Calculated properties

Hg4SSe4Zn (Imm2, No. 44) by HISS → electron effective mass 0.05 m_e
Ni2Si2Ta (I4/mmm, No. 139) by MACE-MPA-0 (machine-learned potential) → volume 12.7 Å³/atom